Computed values

Formula; Space group; Theory; Result
Zr2CoNi3Si4; P-4m2; DFT-r2SCAN; "Co quadrupolar coupling constant CQ (absolute value) 23.9 MHz; Co NQR frequency ν_NQR (highest line) 5.11 MHz"
K2LiFeH6; P-3m1; DFT-r2SCAN; "Li quadrupolar coupling constant CQ (absolute value) 0.308 MHz; Li NQR frequency ν_NQR (highest line) 0.154 MHz; Fe-site Vzz -12.5 ×10²¹ V/m²; EFG asymmetry parameter η at the Fe site 0.26; H-site Vzz 0.82 ×10²¹ V/m²; EFG asymmetry parameter η at the H site 0.26"